First-principles data

| formula | symmetry | case | method | bulk modulus [GPa] |
|---|---|---|---|---|
| Au7Cu | Fmmm | - | r²SCAN | 154 |
| Ca2MgAsN | No. 123 | - | HSE06 | 73 |
| Hf2ZrW3N6 | No. 189 | - | PET-OMat-S (machine-learned potential) | 299 |
| Ti2Si | No. 140 | keeping the Ti2Ge lattice | PET-OMat-S (machine-learned potential) | 113 |
| TiMoCo | No. 44 | - | r²SCAN | 210 |
| strontium aluminum niobate | No. 225 | - | HSE06 | 186 |
| Ba3MnO4 | No. 167 | - | PET-OMat-S (machine-learned potential) | 66 |
| Ga3Al3P4As2 | No. 156 | - | PET-OMAD-S (machine-learned potential) | 75 |
| SrNi2Ga2 | No. 139 | - | SevenNet-0 (machine-learned potential) | 53 |
| CoPtPdNi5 | No. 123 | - | EAM (force field) | 179 |
| RhCo6Pt | No. 187 | - | LDA | 257 |
| TiIn3C3 | No. 194 | - | PET-OMat-S (machine-learned potential) | 96 |